Computed values

formula & system & theory & remark & result \\
\hline
amorphous gallium zinc oxide with an atomic Ga:Zn ratio of 1:5 & Zn atom (neighbours O at 1.91, 1.93, 2.00 and 2.02 Å; nearest metal Zn at 2.78 Å), defect-free, quenched sample 5 & DFT (r2SCAN) & not checked against measurements; a learned potential made the glass & initial-state Zn 1s core-level binding energy shift relative to the Zn average in the defect-free film -0.23 eV \\
amorphous indium gallium zinc oxide with an atomic ratio of In:Ga:Zn = 2:1:3 & Zn atom (bonded to 4 O and 1 H; to 5 O without the defect; 1.99 Å from the defect) at an O vacancy holding two H (charge 0; as two H on metals; the missing O was bonded to 3 In and 1 Zn; nearest metals In at 2.0 Å, Zn at 2.3 Å, In at 2.5 Å, In at 2.5 Å and Zn at 2.6 Å) & DFT (r2SCAN) & not checked against measurements; a learned potential made the glass; with the core hole its sign may differ & initial-state Zn 1s core-level binding energy shift relative to the Zn average in the defect-free film 0.31 eV; ΔE$_B$(Zn 1s, initial state) with respect to the same site in the defect-free cell 0.51 eV \\
amorphous In-Ga-Zn oxide (In:Ga:Zn = 1:3:6) & Zn atom (bonded to 4 O; 2.42 Å from the defect) at interstitial H (charge -1; as a hydroxyl; nearest metals Zn at 2.3 Å, Zn at 2.4 Å, Ga at 2.6 Å, Zn at 2.6 Å and In at 3.0 Å) & DFT (r2SCAN) & not checked against measurements; a learned potential made the glass; metals trap two of the electrons, and in HSE06 such forms are almost never as stable as charge +1; includes a lasting rearrangement of the glass; without the cell's charged background, about 0.2 eV higher per unit of positive charge; with the core hole its sign may differ & initial-state Zn 1s core-level binding energy shift relative to the Zn average in the defect-free film 0.26 eV; ΔE$_B$(Zn 1s, initial state) with respect to the same site in the defect-free cell -0.44 eV \\
amorphous In-Ga-Zn oxide (In:Ga:Zn = 2:1:1) & Zn atom (bonded to 4 O; 2.37 Å from the defect) at interstitial H (charge -1; as a hydroxyl; nearest metals Zn at 2.4 Å, Zn at 2.4 Å, Ga at 2.8 Å, In at 2.9 Å and Ga at 3.0 Å) & DFT (r2SCAN) & not checked against measurements; a learned potential made the glass; it may ionize in a larger cell; metals trap two of the electrons, and in HSE06 such forms are almost never as stable as charge +1; without the cell's charged background, about 0.2 eV higher per unit of positive charge; with the core hole its sign may differ & initial-state Zn 1s core-level binding energy shift relative to the Zn average in the defect-free film 0.20 eV; ΔE$_B$(Zn 1s, initial state) with respect to the same site in the defect-free cell 0.31 eV \\
amorphous indium zinc oxide with an atomic In:Zn ratio of 1:5 & Zn atom (bonded to 4 O; 3.59 Å from the defect) (the lower in shift of 2 such) at an O vacancy holding one H (charge +1; as H on metal; the missing O was bonded to 2 In and 2 Zn; nearest metals Zn at 2.0 Å, Zn at 2.0 Å, In at 2.2 Å, In at 2.9 Å and Zn at 3.2 Å) & DFT (r2SCAN) & not checked against measurements; a learned potential made the glass; without the cell's charged background, about 0.2 eV higher per unit of positive charge; with the core hole its sign may differ & initial-state Zn 1s core-level binding energy shift relative to the Zn average in the defect-free film -0.03 eV; ΔE$_B$(Zn 1s, initial state) with respect to the same site in the defect-free cell 0.08 eV \\
amorphous In-Ga-Zn oxide (In:Ga:Zn = 1:1:2) & Zn atom (bonded to 4 O; 2.59 Å from the defect) at interstitial H (charge +1; as a hydroxyl; nearest metals Zn at 2.4 Å, Zn at 2.6 Å, Zn at 2.8 Å, Ga at 2.9 Å and In at 3.0 Å) & DFT (r2SCAN) & not checked against measurements; a learned potential made the glass; includes a lasting rearrangement of the glass; without the cell's charged background, about 0.2 eV higher per unit of positive charge; with the core hole its sign may differ & initial-state Zn 1s core-level binding energy shift relative to the Zn average in the defect-free film 0.07 eV; ΔE$_B$(Zn 1s, initial state) with respect to the same site in the defect-free cell 0.42 eV \\
amorphous gallium zinc oxide with an atomic Ga:Zn ratio of 5:1 & Zn atom (neighbours O at 1.92, 1.92 and 1.96 Å; H at 1.62 Å; nearest metal Ga at 2.85 Å; 1.62 Å from the defect) at interstitial H (charge -1; as H on metal; nearest metals Zn at 1.6 Å, Ga at 1.8 Å, Ga at 2.7 Å, Ga at 2.8 Å and Ga at 2.8 Å) & DFT (r2SCAN) & not checked against measurements; a learned potential made the glass; usually not the lowest form at this charge; without the cell's charged background, about 0.2 eV higher per unit of positive charge; with the core hole its sign may differ & initial-state Zn 1s core-level binding energy shift relative to the Zn average in the defect-free film 0.52 eV; ΔE$_B$(Zn 1s, initial state) with respect to the same site in the defect-free cell 0.14 eV \\
amorphous indium gallium zinc oxide with an atomic ratio of In:Ga:Zn = 1:3:2 & Zn atom (bonded to 5 O; 3.56 Å from the defect) at an O vacancy (charge 0; the missing O was bonded to 1 In, 2 Ga and 1 Zn; nearest metals In at 1.6 Å, Ga at 2.0 Å, Zn at 2.1 Å, Ga at 2.2 Å and Zn at 3.6 Å) & DFT (r2SCAN) & not checked against measurements; a learned potential made the glass; with the core hole its sign may differ & initial-state Zn 1s core-level binding energy shift relative to the Zn average in the defect-free film 0.12 eV; ΔE$_B$(Zn 1s, initial state) with respect to the same site in the defect-free cell -0.01 eV \\
amorphous indium zinc oxide with an atomic In:Zn ratio of 1:3 & Zn atom (bonded to 4 O; 2.34 Å from the defect) at two interstitial H from a split H2 (charge 0; as one H on metal and a hydroxyl; the metals nearest to either H are Zn at 1.6 Å, Zn at 2.3 Å, Zn at 2.4 Å, Zn at 2.4 Å and Zn at 2.6 Å) & DFT (r2SCAN) & not checked against measurements; a learned potential made the glass; with the core hole its sign may differ & initial-state Zn 1s core-level binding energy shift relative to the Zn average in the defect-free film 0.02 eV; ΔE$_B$(Zn 1s, initial state) with respect to the same site in the defect-free cell -0.16 eV \\
amorphous indium gallium zinc oxide with an atomic ratio of In:Ga:Zn = 2:3:1 & Zn atom (bonded to 5 O; 3.92 Å from the defect) at an O vacancy (charge 0; the missing O was bonded to 1 In and 2 Ga; nearest metals Ga at 1.5 Å, In at 1.9 Å, Ga at 2.4 Å, Ga at 3.3 Å and Ga at 3.7 Å) & DFT (r2SCAN) & not checked against measurements; a learned potential made the glass; with the core hole its sign may differ & initial-state Zn 1s core-level binding energy shift relative to the Zn average in the defect-free film -0.23 eV; ΔE$_B$(Zn 1s, initial state) with respect to the same site in the defect-free cell -0.06 eV \\
amorphous gallium zinc oxide with an atomic Ga:Zn ratio of 1:2 & Zn atom (bonded to 4 O; 3.67 Å from the defect) at an O vacancy holding one H (charge +1; as H on metal; the missing O was bonded to 1 Ga and 3 Zn; nearest metals Ga at 1.7 Å, Zn at 2.2 Å, Zn at 2.3 Å, Zn at 2.6 Å and Zn at 3.4 Å) & DFT (r2SCAN) & not checked against measurements; a learned potential made the glass; without the cell's charged background, about 0.2 eV higher per unit of positive charge; with the core hole its sign may differ & initial-state Zn 1s core-level binding energy shift relative to the Zn average in the defect-free film -0.09 eV; ΔE$_B$(Zn 1s, initial state) with respect to the same site in the defect-free cell 0.01 eV \\
amorphous indium zinc oxide with an atomic In:Zn ratio of 5:1 & Zn atom (bonded to 4 O; to 5 O without the defect; 2.22 Å from the defect) at an O vacancy (charge 0; the missing O was bonded to 2 In and 1 Zn; nearest metals In at 1.2 Å, In at 2.1 Å, Zn at 2.2 Å, Zn at 3.1 Å and In at 3.4 Å) & DFT (r2SCAN) & not checked against measurements; a learned potential made the glass; with the core hole its sign may differ & initial-state Zn 1s core-level binding energy shift relative to the Zn average in the defect-free film 0.84 eV; ΔE$_B$(Zn 1s, initial state) with respect to the same site in the defect-free cell 1.01 eV \\
amorphous Ga-Zn oxide (Ga:Zn = 1:1) & Zn atom (bonded to 4 O; 2.38 Å from the defect) at interstitial H (charge -1; as a hydroxyl; nearest metals Zn at 2.2 Å, Zn at 2.3 Å, Zn at 2.4 Å, Zn at 2.5 Å and Zn at 2.8 Å) & DFT (r2SCAN) & not checked against measurements; a learned potential made the glass; metals trap two of the electrons; includes a lasting rearrangement of the glass; without the cell's charged background, about 0.2 eV higher per unit of positive charge; with the core hole its sign may differ & initial-state Zn 1s core-level binding energy shift relative to the Zn average in the defect-free film -0.29 eV; ΔE$_B$(Zn 1s, initial state) with respect to the same site in the defect-free cell 0.06 eV \\
amorphous In-Ga-Zn oxide (In:Ga:Zn = 3:2:1) & Zn atom (bonded to 4 O; 2.96 Å from the defect) at interstitial H (charge -1; as H on metal; nearest metals In at 1.8 Å, Ga at 2.4 Å, Ga at 2.9 Å, In at 2.9 Å and Zn at 3.0 Å) & DFT (r2SCAN) & not checked against measurements; a learned potential made the glass; usually not the lowest form at this charge; without the cell's charged background, about 0.2 eV higher per unit of positive charge; with the core hole its sign may differ & initial-state Zn 1s core-level binding energy shift relative to the Zn average in the defect-free film 0.19 eV; ΔE$_B$(Zn 1s, initial state) with respect to the same site in the defect-free cell 0.07 eV \\
amorphous In-Ga-Zn oxide (In:Ga:Zn = 2:1:2) & Zn atom (bonded to 4 O; 3.55 Å from the defect) at an O vacancy holding two H (charge +2; as one H on metal and a hydroxyl; the missing O was bonded to 3 In and 1 Zn; nearest metals Zn at 1.9 Å, In at 2.1 Å, In at 2.2 Å, Ga at 3.7 Å and In at 3.8 Å) & DFT (r2SCAN) & not checked against measurements; a learned potential made the glass; without the cell's charged background, about 0.2 eV higher per unit of positive charge; with the core hole its sign may differ & initial-state Zn 1s core-level binding energy shift relative to the Zn average in the defect-free film -0.23 eV; ΔE$_B$(Zn 1s, initial state) with respect to the same site in the defect-free cell -0.20 eV \\
amorphous indium zinc oxide with an atomic In:Zn ratio of 1:2 & Zn atom (bonded to 4 O; 3.54 Å from the defect) at interstitial H (charge +1; as a hydroxyl; nearest metals Zn at 2.4 Å, Zn at 2.4 Å, Zn at 2.5 Å, Zn at 2.6 Å and In at 2.8 Å) & DFT (r2SCAN) & not checked against measurements; a learned potential made the glass; without the cell's charged background, about 0.2 eV higher per unit of positive charge; with the core hole its sign may differ & initial-state Zn 1s core-level binding energy shift relative to the Zn average in the defect-free film 0.13 eV; ΔE$_B$(Zn 1s, initial state) with respect to the same site in the defect-free cell 0.00 eV \\